Computed values

## trigonal Nb2ReS8Zr (space group P3m1), (0001) in-plane biaxial strain of +1.6%, no out-of-plane cell relaxation
HISS results
largest atomic spin magnetic moment: 0.691 Bohr magnetons